crystal & case & theory & remark & IP [eV] \\
\hline
H$_{3}$OBr & point defect V$_{Br}^{0}$ in a sheet, supercell of 35 atoms & HSE06 & doubtful & 4.44 \\